Simulation summary

## hexagonal 2H-MoS₂ (P63/mmc) with Mo sites 3.12% occupied by Nb (5.8×10²⁰ dopants/cm³), layered bulk, neutral dopants in a periodic supercell, undoped r2SCAN+rVV10 lattice parameters, without SOC
HSE06 on r2SCAN+rVV10 geometries results
remark: not checked against measurements
Fermi velocity relative to that of the undoped band, corrected for supercell zone folding: 1.02
Fermi-surface spectral weight of the unfolded band: 84 %
Nb contribution to the band at the Fermi level: 4.9 %
replaced-atom character of the undoped band at the Fermi surface: 2.1 %

## C-doped GaAlAs₂ (P-4m2, 3.12% of Al sites substituted, 3.4×10²⁰ cm⁻³), neutral dopants arranged periodically in an ordered alloy, fixed undoped r2SCAN cell, without spin-orbit interaction
LAK on r2SCAN geometries results
remark: not checked against measurements
doped-to-undoped conduction band velocity ratio at the filling level for one electron per dopant, corrected for supercell band folding: 0.87
conduction-band unfolding weight at the nominal Fermi energy for one electron per impurity: 77 %
C contribution to the conduction band at the energy reached by filling it with one electron per dopant: 4.7 %
pre-doping CB weight on the replaced atom at EF for 1 e⁻ per dopant: 0.4 %

## In2O3 (Ia-3) with Sc on 1.56% of the In sites (4.8×10²⁰ cm⁻³), periodic array of neutral dopants, site beside 6 O, at the undoped r2SCAN lattice, site symmetry 2, no spin-orbit coupling
LAK on r2SCAN geometries results
remark: not checked against measurements; another form is close in energy, and other methods may prefer it
doped-to-undoped conduction band velocity ratio at the filling level for one electron per dopant, corrected for supercell band folding: 0.99
conduction-band unfolding weight at the nominal Fermi energy for one electron per impurity: 99 %
Sc contribution to the conduction band at the energy reached by filling it with one electron per dopant: 0.2 %
pre-doping CB weight on the replaced atom at EF for 1 e⁻ per dopant: 0.9 %

## crystalline InGaZnO₄ (R3m) containing 4.9×10²⁰ cm⁻³ of substitutional Hf on 4% of the In positions, Ga, Zn in separate layers, ordered array of neutral dopants, undoped-host r2SCAN cell, site point group 3m, SOC off
LAK on r2SCAN geometries results
remark: not checked against measurements; another form is close in energy, and other methods may prefer it
Fermi velocity relative to that of the undoped band, corrected for supercell zone folding: 0.99
Fermi-surface spectral weight of the unfolded band: 99 %
Hf contribution to the band at the Fermi level: 0.4 %
replaced-atom character of the undoped band at the Fermi surface: 1.1 %